First-principles data

RPBE on r²SCAN geometries gives an Zr atom dissolved interstitially in amorphous W2N (atom relaxed after insertion at the largest voids, unweighted mean over sites) (remark: the same calculation in r2SCAN missed its lab check; a learned potential made the glass; an estimate, as the glass settled further at some sites; single hops understate the barrier to diffusion) a solution energy at the transition state of the lowest-barrier hop (bulk Zr reference) of 0.87 eV.
r²SCAN+rVV10 predicts that the band of the Hf-Cl stretch of Cl bonded to Hf and Ir (one mode per cell) at the reacting site after the step HfCl4 → HfCl3* + Cl* on pristine Ir(111) (cell area 1.0 nm²) (remark: such values missed their lab check in r2SCAN+rVV10; the product may have lower forms) has a harmonic frequency ω of 318 cm-1.
PBEsol with a finer k-mesh on r²SCAN+rVV10 geometries gives a ferroelectric Pca2_1 ZrO2(001) film sandwiched between W(110) electrodes under short-circuit conditions (8 cation planes thick, bcc W strained to fit the film, abrupt single-domain model, polarization counted from cubic fluorite, with 1 O added for each outermost cation at its top interface, polarized toward the top interface) (remark: the same calculation in HSE06 missed its lab check) an electron barrier height for polarization directed away from the interface of 1.27 eV, an n-type Schottky barrier with polarisation pointing towards the interface of 1.07 eV, a depth of the valence-band maximum below the electrode Fermi level (P away from the interface) of 2.57 eV and a p-type Schottky barrier with polarisation pointing towards the interface of 2.77 eV.
ωB97M-V/SMD//B3LYP-D4 gives F⁻-induced Si–O bond scission in the SiO2 model cluster Si(OSiH3)(OH)2-OSiH3 in water (associative pathway, 6 additional explicit waters, etchant concentration 1 mol/L) (remark: this method missed its lab check; the change with temperature is unreliable) an activation free energy at 80 °C (largest rise from the reactants or any earlier minimum) of 71.1 kJ/mol and a log10 k (Eyring, per bond, k in s⁻¹, 80 °C, 1 M etchant) of 2.4.
PBEsol on rescaled r²SCAN geometries predicts that a substrate-free layer, 1.06 nm thick, parallel to the (100) plane of cubic TiN in Fm-3m (5 atomic planes, ordered array of 5.6 N adatoms per nm² on the upper surface) has a density of states at the Fermi energy per conductor atom of 0.380 states/(eV atom).
HISS gives N_i in α-Al2O3 (total magnetic moment 1 μB for q = 0 and 0 μB for q = -1, metastable configuration at q = -1) (remark: this method missed its lab check) a transition level ε(0/-) measured from the VBM of 4.53 eV and a transition level ε(0/-) measured down from the CBM of 4.92 eV.
DFT (r2SCAN) gives a Zn atom (bonded to 5 O; to 4 O without the defect; 2.84 Å from the defect) at interstitial H (charge -1; as a hydroxyl; nearest metals Ga at 2.5 Å, Zn at 2.6 Å, Zn at 2.8 Å, Zn at 2.8 Å and Ga at 3.1 Å) in amorphous Ga-Zn mixed oxide with a molar Ga-to-Zn ratio of 1:1 (remark: not checked against measurements; a learned potential made the glass; metals trap two of the electrons; includes a lasting rearrangement of the glass; without the cell's charged background, about 0.2 eV higher per unit of positive charge; with the core hole its sign may differ) an initial-state chemical shift of the Zn 1s binding energy from its mean in the defect-free film of -0.12 eV and an initial-state ΔBE(Zn 1s) vs. the same atom without the defect of 0.21 eV.
r²SCAN ΔSCF on HSE06 geometries predicts that an O atom (bonded to 2 Si at 1.61 to 1.68 Å with an angle of 148°; 3.4 Å from the defect's centre; 0.5 Å into the amorphous SiO2 from the interface) at a Si dangling bond (backed by two Si and one Ge) (charge -1; 0.6 Å into the Si0.75Ge0.25 from the interface) in a stack of nitrided SiO2 on Si0.75Ge0.25(110) strained to the Si lattice constant (remark: atoms' shifts narrowly missed their lab check; one small model of the interface) has an O 1s binding energy shift relative to the average inside the defect-free amorphous SiO2 of -1.24 eV.